DFT (r2SCAN) run on (0 0 1)-oriented AlInZn2La surface in I-4m2, #119, terminated by half a plane of La, with Zn beneath finished: vacuum work function = 2.38 eV
DFT (r2SCAN) run on ThSi in Pnma, (101) surface, ending in half a plane of Th over Th finished: vacuum work function = 2.79 eV
DFT (r2SCAN) run on TaB in Cmcm, (010) surface, ending in B over Ta finished: vacuum work function = 4.82 eV; vs experimental value: TaB (Cmcm): work function = 2.9 eV
r2SCAN+rVV10 run on (1 0 1)-oriented Pt2BaP surface in I41/amd, #141, Ba-terminated, with P beneath finished: vacuum work function = 2.44 eV